Calculations on MoO2Cl2 adsorbed on a full inhibitor layer of ethanethiol (bound by EtSH + OH* → C2H5S* + H2O; 4.5 per nm²), less one molecule per cell, on amorphous Al2O3 with 7.2 OH/nm² (1.11 nm² cell, gas at 10 Pa) with transition-state theory on ωB97M-V//r2SCAN+rVV10 (remark: not checked against measurements; one patch of a glass that a learned potential made; the slab has a lower form; with estimated vibrations) yield a log10 θ_mol,eq (fractional, non-reactive) at 400 °C of -5.4.

With transition-state theory on r2SCAN+rVV10, we obtain for 1,2-ethanedithiol adsorbed on methylated a-SiO2 (SiOCH model) with 2.8 Si-CH3 and 1.4 OH per nm² (1.45 nm² cell, gas at 10 Pa) (remark: not checked against measurements; one patch of a glass that a learned potential made; the slab may have a lower form) a log10 θ_mol,eq (fractional, non-reactive) at 250 °C of -5.4.

Calculations on (diisopropylamino)silane adsorbed on a full inhibitor layer of aniline (bound by aniline → C6H6N* + ½ H2; 1.9 per nm²), less one molecule per cell, on bare Ru(0001) (1.57 nm² cell, gas at 10 Pa) with transition-state theory on rev-vdW-DF2//r2SCAN+rVV10 (remark: not checked against measurements; with estimated vibrations) yield a log10 θ_mol,eq (fractional, non-reactive) at 250 °C of 0.0.

Calculations on dimethylbis(methylcyclopentadienyl)hafnium adsorbed on a full inhibitor layer of bis(dimethylamino)dimethylsilane (bound by SiMe2(NMe2)2 + H* → SiC4H12N* + C2H7N; 1.7 per nm²) on amorphous HfO2 with 6.7 OH/nm² (1.19 nm² cell, gas at 10 Pa) with transition-state theory on rev-vdW-DF2//r2SCAN+rVV10 (remark: not checked against measurements; crowded by its periodic images; one patch of a glass that a learned potential made; with estimated vibrations) yield a log10 θ_mol,eq (fractional, non-reactive) at 250 °C of -9.6.

With transition-state theory on optB88-vdW//r2SCAN+rVV10, we obtain for bis(cyclopentadienyl)dimethylhafnium adsorbed on a full inhibitor layer of 3-hexyne (bound by hexyne → C6H9* + ½ H2; 3.4 per nm²), less one molecule per cell, on pristine W(110) (1.48 nm² cell, gas at 10 Pa) (remark: not checked against measurements; with estimated vibrations) a log10 θ_mol,eq (fractional, non-reactive) at 250 °C of -5.7.

Calculations on MoO2Cl2 adsorbed on a full inhibitor layer of hexanethiol (bound by HexSH → C6H13* + S* + ½ H2; 2.6 per nm²), less one molecule per cell, on pristine Mo(110) (1.54 nm² cell, gas at 10 Pa) with transition-state theory on optB88-vdW//r2SCAN+rVV10 (remark: not checked against measurements; the inhibitors move aside, over an unknown barrier; with estimated vibrations) yield a log10 θ_mol,eq (fractional, non-reactive) at 400 °C of 0.0.

With transition-state theory on rev-vdW-DF2//r2SCAN+rVV10, we obtain for HfCl4 adsorbed on a full inhibitor layer of 2,2,6,6-tetramethyl-3,5-heptanedione (enol) (bound by Hthd + NH2* → C11H19O2* + NH3; 1.7 per nm²), less one molecule per cell, on a-Si3N4 with 4.3 NH2/nm² and 4.3 NH/nm² (1.16 nm² cell, gas at 10 Pa) (remark: not checked against measurements; one patch of a glass that a learned potential made; the reference layer relaxed to a lower form; the slab has a lower form; with estimated vibrations) a log10 θ_mol,eq (fractional, non-reactive) at 250 °C of 0.0.

Calculations on MoOCl4 adsorbed on a full inhibitor layer of aniline (bound by aniline → C6H6N* + ½ H2; 4.5 per nm²), less one molecule per cell, on bare TiN(100) (1.78 nm² cell, gas at 10 Pa) with transition-state theory on optB88-vdW//r2SCAN+rVV10 (remark: not checked against measurements; with estimated vibrations) yield a log10 θ_mol,eq (fractional, non-reactive) at 400 °C of 0.0.